Q: What does HSE06 ΔSCF on r²SCAN+rVV10 geometries give for a Si atom (in C6H15O3Si; bonded to 3 O, and to F of the surface) of reacted Si(OEt)4 (split into C6H15FO3Si (with F from the slab, with no bond to the surface) and C2H5O (on Si)) on Si(100)-(2×1), with one F on each dimer atom (coverage 0.85 per nm²) (remark: its lab check passed, but had no case like this; other products may be lower)?
A: The core-level Si 2p3/2 binding energy (from the vacuum level of the adsorbate-free surface, calibrated to one measured line) is 108.18 eV and the core-level Si 2p3/2 binding-energy shift (relative to the substrate's own line) is 2.46 eV.

Task: estimate the HSE06 ΔSCF on r²SCAN+rVV10 geometries result for a surface Si atom (bonded to 3 N, and to C of the adsorbate; 1.2 Å below the adsorbate-free surface's top heavy atom) beside reacted HfCp2Me2 (split into C11H13FHf (with F from the slab, with no bond to the surface) and CH3 (on Si)) on β-Si3N4(0001) with 6.0 F and 6.0 NH per nm² (coverage 0.67 per nm²) (remark: its lab check passed, but had no case like this; other products may be lower).
Answer: core-level Si 2p3/2 binding energy (from the vacuum level of the adsorbate-free surface, calibrated to one measured line) 106.52 eV and core-level Si 2p3/2 binding-energy shift (relative to the substrate's own line) -0.34 eV

Q: What does HSE06 ΔSCF on r²SCAN+rVV10 geometries give for a Si atom (in C6H15O6Si; bonded to 3 O, and to O of the surface) of the adsorbed product of the step O-Si(OEt)3* + O3 → O-Si(OEt)2(OCHMe-OOOH)* (earlier: Si(OEt)4 binds at O-H and loses OEt as EtOH) on (101) surface of α-cristobalite SiO<sub>2</sub> with a single-silanol density of 4.9 nm⁻² (adsorbed at an areal density of 0.61/nm²) (remark: its lab check passed, but had no case like this; the product may have lower forms)?
A: The core-level Si 2p3/2 binding energy (from the vacuum level of the adsorbate-free surface, calibrated to one measured line) is 108.74 eV and the core-level Si 2p3/2 binding-energy shift (relative to the substrate's own line) is 0.05 eV.